Crystal, Theory, Total-energy difference E − E_P3221 [meV atom⁻¹]
low cristobalite (silicon dioxide), PBEsol, 12.59